Task: estimate the PET-OMat-S (machine-learned potential) result for orthorhombic Zr2TaMoGe2 [Pmc21, no. 26].
Answer: shear modulus (Hill average) 94.46 GPa, Young's modulus (Hill average) 236.0 GPa, Poisson's ratio (Hill average) 0.249, longitudinal speed of sound in a polycrystal 5.536 km/s, transverse speed of sound in a polycrystal 3.199 km/s and elastic Debye temperature 402.5 K

Task: estimate the PBEsol+DMFT result for tetragonal BaCoGa6 [P4/mmm, no. 123].
Answer: largest lasting moment of a d shell in the paramagnet 0.279 μB, largest instantaneous moment of a d shell 1.375 μB and mass enhancement of the quasiparticles 1.252

Q: What does PBEsol+U give for tetragonal LaCe2SnO [P4/mmm, no. 123]?
A: The volume is 23.1 Å³ per atom.

Q: What does r2SCAN0 give for tetragonal Ba3CaAg4Se2Te2F4 [I4mm, no. 107] ((001)-plane biaxial strain: +2.4%, cell clamped out of plane)?
A: The computed band gap is 2.77 eV.